Computed values

Task: estimate the GGA-PBE result for a neutral silicon monovacancy (site 3 of 3) in orthorhombic ordered W₀.₇₅Mo₀.₂₅Si₂ in No. 71 (36-atom cell).
Answer: DOS within ~0.4 eV of EF 0.297 states/eV per atom

Task: estimate the r²SCAN result for HfZrTiN3 in P3m1 (under +1.5% of biaxial strain in the (0001) plane).
Answer: DOS within ~0.4 eV of EF 0.333 states/eV per atom

Task: estimate the GGA-PBEsol result for V3GeN in Cmcm.
Answer: DOS within ~0.4 eV of EF 0.788 states/eV per atom

Task: estimate the GGA-PBE result for orthorhombic CoScSi in No. 69.
Answer: DOS within ~0.4 eV of EF 0.798 states/eV per atom

Q: What does GGA-PBE give for tetragonal Al₂InSb₆Sc₃ in No. 99?
A: The DOS within ~0.4 eV of EF is 0.436 states/eV per atom.

Task: estimate the GGA-PBE result for Cd substituting for Tl in L12 LaTl3 in Pm-3m (1 in 24) (remark: doubtful).
Answer: DOS within ~0.4 eV of EF 0.495 states/eV per atom

Task: estimate the DFT-LDA result for hexagonal Fe₃Re in No. 194.
Answer: DOS within ~0.4 eV of EF 1.001 states/eV per atom

Q: What does PBE+rVV10L give for aluminum-site silicon in orthorhombic copper aluminum diselenide in No. 38 (1 in 9)?
A: The DOS within ~0.4 eV of EF is 0.216 states/eV per atom.

Q: What does GGA-PBEsol give for gallium-site tin in orthorhombic CaGa in No. 63 (8.33% Sn)?
A: The DOS within ~0.4 eV of EF is 0.516 states/eV per atom.

Task: estimate the GGA-PBEsol result for Fe substituting for V (site 1 of 2) in VMoN2 in P3m1 (25% Fe).
Answer: DOS within ~0.4 eV of EF 0.457 states/eV per atom, spin polarisation in the vicinity of the Fermi level 2.97 %, net spin magnetisation per cell 2.516 μB and maximum local spin moment 2.668 μB

Task: estimate the WC result for Zr5Ge3 in P63/mcm.
Answer: DOS within ~0.4 eV of EF 0.508 states/eV per atom

Q: What does rSCAN give for tellurium-site antimony in tetragonal F₂TaTe in No. 123 (1 in 8)?
A: The DOS within ~0.4 eV of EF is 0.527 states/eV per atom.

Task: estimate the SCAN result for silicon-site aluminum (next to 6 Co, 1 Ni and 6 Si) in rhombohedral Co₃NiSi₄ in No. 146 (6.25% Al).
Answer: DOS within ~0.4 eV of EF 0.311 states/eV per atom

Q: What does GGA-PBE give for O substituting for N in VTiCN in R3m (25% O)?
A: The DOS within ~0.4 eV of EF is 0.363 states/eV per atom.

Task: estimate the r²SCAN result for a neutral antimony monovacancy (next to 3 B and 1 Ga) in rhombohedral BGaSb₂ in No. 160 (28-atom cell).
Answer: DOS within ~0.4 eV of EF 0.159 states/eV per atom

Task: estimate the GGA-PBEsol result for LiFe6Si2Ge2 in R3m.
Answer: DOS within ~0.4 eV of EF 0.726 states/eV per atom, spin polarisation in the vicinity of the Fermi level -58.20 %, maximum local spin moment 1.563 μB and energy relative to the composition-weighted average of LiFe₆Ge₄ and LiFe₆Si₄ in their R-3m forms 7.652 meV atom⁻¹

Task: estimate the r²SCAN+D3(BJ) result for nitrogen-site carbon in hexagonal MoN₂Zr in No. 187 (1 in 18).
Answer: DOS within ~0.4 eV of EF 0.428 states/eV per atom

Q: What does optB88-vdW give for MoSeTe in Pm?
A: The DOS within ~0.4 eV of EF is 0.349 states/eV per atom.

Task: estimate the PBE+D3 result for Ge substituting for Si in HgSiN2 in R3m (1 in 7) (remark: doubtful: the average over energy may be far from the value at the Fermi level itself, and can even change the other way).
Answer: DOS within ~0.4 eV of EF 0.111 states/eV per atom

Q: What does rVV10 give for Se substituting for Br (next to 1 Cr and 2 Cu) in CuCrBr4 in P2/m (1 in 16)?
A: The DOS within ~0.4 eV of EF is 0.478 states/eV per atom, the spin polarisation in the vicinity of the Fermi level is 63.61 %, the net spin magnetisation per cell is 11 μB and the maximum local spin moment is 2.868 μB.

Task: estimate the vdW-DF-cx result for carbon-site oxygen in rhombohedral CNTi₂ in No. 166 (1 in 7).
Answer: DOS within ~0.4 eV of EF 0.321 states/eV per atom

Task: estimate the DFT-LDA result for TaWMoN3 in R3.
Answer: DOS within ~0.4 eV of EF 0.481 states/eV per atom

Task: estimate the GGA-PBE result for rhombohedral Au₆Cu in No. 166.
Answer: DOS within ~0.4 eV of EF 0.293 states/eV per atom

Task: estimate the AM05 result for silicon-site gallium in orthorhombic ordered TiSi₀.₅Ge₀.₅ in No. 47 (1 in 8).
Answer: DOS within ~0.4 eV of EF 0.637 states/eV per atom

Q: What does GGA-PBEsol give for a neutral germanium monovacancy (site 2 of 5) in monoclinic ordered Sn₀.₁Si₀.₄Ge₀.₅ in No. 8 (30-atom cell)?
A: The DOS within ~0.4 eV of EF is 0.207 states/eV per atom.

Task: estimate the r²SCAN result for a neutral silicon monovacancy (next to 3 Co and 6 Ti) in trigonal CoSiTi in No. 157 (27-atom cell).
Answer: DOS within ~0.4 eV of EF 0.596 states/eV per atom

Task: estimate the vdW-DF-cx result for germanium-site tin in tetragonal GeSiW in No. 107 (1 in 9).
Answer: DOS within ~0.4 eV of EF 0.194 states/eV per atom

Task: estimate the GGA-PBE result for NbCrP in Pnma (remark: doubtful: the cell's symmetry or starting geometry may have kept it from a lower structure).
Answer: DOS within ~0.4 eV of EF 0.786 states/eV per atom, spin polarisation in the vicinity of the Fermi level 17.83 % and maximum local spin moment 1.238 μB

Task: estimate the r²SCAN+rVV10 result for copper-site gold in rhombohedral Al₄CuPt₃ in No. 146 (1 in 4) (remark: doubtful).
Answer: DOS within ~0.4 eV of EF 0.211 states/eV per atom

Task: estimate the DFT-LDA result for selenium-site bromine in hexagonal NbSe₂Te₂W in No. 187 (1 in 8).
Answer: DOS within ~0.4 eV of EF 0.605 states/eV per atom

Q: What does BLYP give for a neutral lanthanum monovacancy in hexagonal B₂LaRh₃ in No. 191 (36-atom cell)?
A: The DOS within ~0.4 eV of EF is 0.414 states/eV per atom.

Q: What does GGA-PBE give for silicon-site antimony in CrB-type calcium monosilicide (25% Sb) (remark: doubtful: the average over energy may be far from the value at the Fermi level itself, and can even change the other way)?
A: The DOS within ~0.4 eV of EF is 0.470 states/eV per atom.